1. Y3Pt7Ge2 in Cmmm: r2SCAN plasma frequency 3.44 eV, rms Fermi velocity 4.79 ×10⁵ m/s, resistivity times mean free path 21.3 ×10⁻¹⁶ Ω m², lowest plasma frequency 2.80 eV, highest plasma frequency 3.81 eV, resistivity times mean free path along best axis 17.8 ×10⁻¹⁶ Ω m²